Computed values

| Crystal | Space group | System | Theory | Remark | Result |
|---|---|---|---|---|---|
| interstitial H in amorphous In-Al-Zn oxide (In:Al:Zn = 3:1:2) | - | 154-atom sample no. 1 | HSE06 (relaxed in HSE06) + transition-state theory with r2SCAN prefactors | a learned potential made the glass; the activation energy is too high, to judge by measurements on In-Ga-Zn oxides | activation energy of the defect's diffusivity (charge +1, 100 to 400 °C) 1.24 eV; log10 of the diffusivity's Arrhenius prefactor in cm²/s (charge +1, 100 to 400 °C) -1.5 |
| α-quartz silicon dioxide | P3221, #154 | Li at an interstitial site neighboring a B-on-Si substitution, most stable geometry for each charge state | DD-r2SCAN | not checked against measurements | transition level above valence band (+1/0) 2.54 eV; pressure coefficient of the transition level's height above the valence band (+1/0) -60 meV/GPa; pressure coefficient of the transition level's depth below the conduction band (+1/0) 189 meV/GPa |